Formula & Symmetry & Case & Functional & Remark & Result \\
\hline
half-Heusler HfPtGe & - & +2.4% uniaxial strain along [001] & PET-OMAD-S (machine-learned potential) & - & wavenumber of the lowest-lying optical phonon at the Brillouin zone centre (negative if imaginary) 162.7 cm-1; direction-averaged lattice contribution to the thermal conductivity at room temperature 15.72 W m-1 K-1; lattice thermal conductivity perpendicular to the c axis at room temperature 15.93 W m-1 K-1; c-axis κ$_{lat}$ at room temperature 15.29 W m-1 K-1; isotropic average of the lattice thermal conductivity tensor at room temperature in the absence of isotopic disorder 16.07 W m-1 K-1 \\
Bi2TeO6 & Ccce & on the lattice of Bi2SeO6 & DD-RSH-CAM+SOC & - & theoretical direct band gap 3.025 eV \\
Nb$_2$GaP & R-3m, No. 166 & - & HSE06 hybrid DFT & - & volume 16.9 Å³ per atom \\
Co$_7$In & Fm-3m, No. 225 & - & DFT (PBEsol) & without LO-TO splitting & maximum zone-center phonon frequency (no LO-TO splitting) 314 cm-1 \\
InAl$_2$P$_2$Sb & Imm2, No. 44 & - & PET-OMat-S+D3(BJ) (machine-learned potential) & - & bulk modulus B 67 GPa \\
BaAg2GaGe & I-4m2 & - & HSE06 hybrid DFT & - & theoretical energy gap 0.00 eV \\
CaCuTeF & P4/nmm, No. 129 & -0.75% biaxial strain in the (001) plane & r²SCANh & - & volume 18.7 Å³ per atom \\
LaAu$_2$Al & R-3m, No. 166 & - & PET-OMat-S (machine-learned potential) & doubtful: it relaxed to a cell whose proportions differ from the given one's by over 8%; without LO-TO splitting & maximum zone-center phonon frequency (no LO-TO splitting) 243 cm-1 \\
WV$_2$C$_2$ & R-3m, No. 166 & on the lattice of TiV2C2 & DFT (PBEsol) & - & wavenumber of the lowest-lying optical phonon at the Brillouin zone centre (negative if imaginary) 174.4 cm-1 \\
TaRhIrAl & Pmmm, No. 47 & - & DFT-LDA & - & volume 14.6 Å³ per atom \\
PbNb2O6 & C2/m & +1.5% biaxial strain in the (001) plane & ωB97X & - & theoretical energy gap 8.66 eV \\
Ag4SiGeS6 & Cm & - & optB86b-vdW & doubtful: the gap is so narrow that the bands may be crossed or inverted & theoretical energy gap 0.08 eV \\
Ca$_7$Be & P-6m2, No. 187 & - & DFT (PBEsol) & - & average DOS within approximately ±0.4 eV of the Fermi level 1.200 states/eV per atom; maximum phonon frequency at Γ (simulation cell) 192.6 cm-1 \\
Ca$_2$LaC$_2$ & R-3m, No. 166 & - & DFT-LDA & doubtful: it includes the strain energy of another functional's geometry & formation enthalpy 0.51 eV/atom \\
TaWS$_3$Te & P3m1, No. 156 & +1% uniaxial strain along [1-100] & r²SCAN+D3(BJ) & - & average Poisson strain -0.186 % \\
Al2B2N2SbAs & Cm & on the lattice of Ga2B2N2SbAs & HISS & doubtful & theoretical energy gap 0.35 eV \\
Ga$_2$AlNP$_2$ & Imm2, No. 44 & - & AM05 & - & volume 16.9 Å³ per atom \\
Ta$_3$ZrTi$_2$N$_6$ & P4/mmm, No. 123 & - & r2SCAN meta-GGA & - & density 10.70 g/cm^3; average nearest-neighbor distance ⟨d$_{NN}$⟩ 2.133 Å; a 3.107 Å; unit cell dimension c 13.08 Å; mean Ta-site bond distance (CN = 6) 2.191 Å \\
RbNaZnO2 & I4mm & - & N12 & - & volume 19.8 Å³ per atom \\
V$_2$In & I4/mmm, No. 139 & - & DFT-LDA & - & average DOS within approximately ±0.2 eV of the Fermi level 0.700 states/eV per atom; average electron speed at the Fermi level 3.482 10⁵ m/s \\
β-mercuric sulfide & - & +1.2% shear strain between [110] and [001] & rMS-RPBEl & - & strain energy E$_s$ 0.290 meV per atom; shearing stress 0.292 GPa \\
In$_4$SnO$_8$ & C2/m, No. 12 & - & DFT (PBEsol) & - & average electron effective mass 0.21 m0 \\
Pb$_4$ZnS$_4$Se & R3m, No. 160 & - & HSE06 hybrid DFT & - & density 7.192 g/cm^3; average nearest-neighbor distance ⟨d$_{NN}$⟩ 2.789 Å; a 4.116 Å; unit cell dimension c 52.00 Å; mean Zn-site bond distance (CN = 6) 2.760 Å \\
PdAuZn & Cm & -2.25% biaxial strain in the (001) plane & DFT-LDA & - & volume 14.2 Å³ per atom \\
TaTiN & P-3m1, No. 164 & - & r2SCAN meta-GGA & - & ρ(300 K) 24.0 μΩ-cm \\
Na$_2$AgP & Cmcm, No. 63 & - & DFT (PBEsol) & doubtful & average electron effective mass 0.25 m0 \\
Na$_2$AcYTe$_3$S & Pm, No. 6 & - & HSE06 hybrid DFT & doubtful: it includes the strain energy of another functional's geometry & mixing energy relative to Na$_2$AcYS$_4$ and Na$_2$AcYTe$_4$ in the P2/m structure 32.99 meV per atom \\
Na$_4$Br$_3$F & Pm-3m, No. 221 & - & PBEsol+D3(BJ) & doubtful: the cell and its end members may not have kept one structure & mixing energy relative to NaF and NaBr in the Fm-3m structure 135.3 meV per atom \\
NaScOsH$_6$ & F-43m, No. 216 & on the lattice of NaLaOsH6 & PBEsol+D3(BJ) & - & wavenumber of the lowest-lying optical phonon at the Brillouin zone centre (negative if imaginary) 64.78 cm-1; average high-frequency dielectric constant 6.342; n$_{avg}$ (long-wavelength limit, mean over directions) 2.518; birefringence (n$_e$ − n$_o$) 0.000 \\
Cs$_4$Ca$_2$Te$_3$S & Cm, No. 8 & +3% shear strain between [001] and [010] & HSE06 hybrid DFT & - & theoretical direct band gap 3.252 eV \\
MoPt$_2$Cu & P4/mmm, No. 123 & - & PET-OMat-S (machine-learned potential) & - & modulus of rigidity (Hill average) 94.19 GPa; Hill Young's modulus E$_H$ 245.4 GPa; elastic stiffness c11 374.2 GPa; elastic stiffness c12 117.5 GPa; elastic stiffness c13 158.1 GPa; elastic stiffness c33 264.4 GPa \\
BaPbS$_2$ & Pm, No. 6 & - & r2SCAN meta-GGA & - & wavenumber of the lowest-lying optical phonon at the Brillouin zone centre (negative if imaginary) 51.07 cm-1; direction-averaged lattice contribution to the thermal conductivity at room temperature 1.903 W m-1 K-1; isotropic average of the lattice thermal conductivity tensor at room temperature in the absence of isotopic disorder 1.907 W m-1 K-1 \\